As$_{4}$Se$_{5}$ (#11), P = 3 GPa by r2SCAN+D3(BJ) → longest distance from As to its first shell of neighbours 2.491 Å, change in volume -11.78 %